{"compound": "beta-Ga2O3", "space_group": "C2/m", "system": "Si on Ga's site next to Zn on Ga's site, charge +1, spin 1/2, on the Ga site with 4 O at a mean 1.84 Å and the Ga site with 4 O at a mean 1.84 Å, about C1 symmetry, nucleus: Ga with 4 O at 1.82 to 1.87 Å, 3.26 Å from the atom with the most spin", "method": "hybrid DFT (HSE06)", "remark": "the isotropic part lacks core polarization", "principal value of A(⁶⁹Ga) closest to zero [MHz]": -26.1, "middle principal value of A(⁶⁹Ga) by magnitude [MHz]": -27.3, "principal value of A(⁶⁹Ga) with the greatest magnitude [MHz]": -28.0}
{"compound": "a shorted capacitor of tetragonal (P4mm) PbZr0.5Ti0.5O3 (001) between Ir-ended IrAl(001) electrodes", "system": "17 cation planes thick, ending in (Zr,Ti)O2, ordered alloy, CsCl-type IrAl strained to fit the film, abrupt single-domain model, planes counted from the interface that the polarization points away from", "method": "r²SCAN+rVV10", "remark": "not checked against measurements; the electrode is strained by up to 5.7%", "layer-projected DOS at the Fermi energy, cation layer 13 [per eV per cation]": 0.0038, "layer-projected DOS at the Fermi energy, cation layer 14 [per eV per cation]": 0.0064, "layer-projected DOS at the Fermi energy, cation layer 15 [per eV per cation]": 0.17, "layer-projected DOS at the Fermi energy, cation layer 16 [per eV per cation]": 0.015, "layer-projected DOS at the Fermi energy, cation layer 17 [per eV per cation]": 0.23}
{"compound": "nitrogen substituting for oxygen near the interface of amorphous Al₂O₃ on amorphous InGaZnO₄", "system": "at a depth of 0.2 Å in amorphous InGaZnO₄ from interface 1", "method": "DFT (r2SCAN)", "remark": "one site in one model; the glass itself may hold the carrier; includes a wider rearrangement of the stack; its depth differs with its charge; the same calculation in HSE06 missed its lab check", "thermodynamic transition level ε(+5/0) relative to the valence band maximum of amorphous InGaZnO₄ [eV]": 1.32, "thermodynamic transition level ε(+4/-1) relative to the valence band maximum of amorphous InGaZnO₄ [eV]": 1.16}
{"compound": "orthorhombic RhSi (rhodium silicide)", "space_group": "Pnma", "system": "W solute, Δμi ≤ 0 and vacancy E_f ≥ 0 as the only bounds on the rich limits, no limits from other compounds", "method": "DFT (r2SCAN)", "remark": "not checked against measurements", "equilibrium activation energy for diffusion by the interstitial mechanism, relative to its most stable site (Rh-rich limit) [eV]": 3.72, "equilibrium activation energy for diffusion by the interstitial mechanism, relative to its most stable site (Si-rich limit) [eV]": 4.83}